rev-vdW-DF2 run on the reaction CH3C* → CH2C* + H* on Ru(0001) (remark: this method missed its lab check) finished: activation barrier from the adsorbed reactant = 0.47 eV